DFT results

| Compound | Symmetry | Method | Result |
|---|---|---|---|
| Ru5Si3 | P63/mcm | DFT (r2SCAN) | absorption cross section per unit volume of a small sphere in water from 400 to 700 nm 13 μm²/μm³; absorption cross section per unit volume of a small sphere in water from 700 to 1350 nm 4.4 μm²/μm³ |
| La3TiAs5 | P6_3/mcm | DFT (r2SCAN) | stiffness coefficient c11 125 GPa; stiffness coefficient c12 51.7 GPa; stiffness coefficient c13 46.0 GPa; stiffness coefficient c33 123 GPa; stiffness coefficient c44 45.9 GPa |